DFT results

Crystal & Symmetry & System & Method & DOS within ~0.4 eV of E$_F$ [states/eV per atom] \\
\hline
Bi1 Ca2 Pd9 & P4/mmm & neutral Ca monovacancy, 24-atom cell & DFT-PBEsol & 0.782 \\